Calculated properties

Calculations on a copper-on-magnesium substitution in periclase (MgO) (charge 0, spin 1/2, about D4h symmetry, nucleus: Mg with 6 O at 2.06 to 2.11 Å, 4.22 Å from the atom with the most spin, mean of 4 alike) with DD-PBE0 on HSE06 geometries yield a ²⁵Mg NQCC of -1.87 MHz and a Voronoi atomic spin population ρ of 0.001 electrons.